r2SCAN, corrected for spin-orbit coupling predicts that BRe3 in Cmcm has a formation energy of -0.19 eV/atom.

HSE06+D3 predicts that gadolinium cuprate in I4/mmm has a formation energy of -2.80 eV/atom.

optB86b-vdW gives fluorite-type praseodymium dihydride a formation energy of -0.66 eV/atom. Measurements on it find a formation enthalpy of -47.4 kcal/mol (298 K).

DFT (PBE) gives OS6Sn2Sr2Zn in P-421m a formation energy of -1.22 eV/atom.

rVV10 gives silicon tetraiodide in Pa-3 a formation energy of -0.29 eV/atom. In the lab, it shows a formation enthalpy of -199.2 kJ/mol (298 K).

LAK gives Rb2AgVS4 in Fddd a formation energy of -1.16 eV/atom.

r2SCANh predicts that NaCl-type thorium monosulfide has a formation energy of -2.07 eV/atom. Experimentally, ThS (Fm-3m) has a formation enthalpy of -94.5 kcal/mol (single crystal, 298 K).

revPBE predicts that CdCsSe3Sm in Cmcm has a formation energy of -1.35 eV/atom.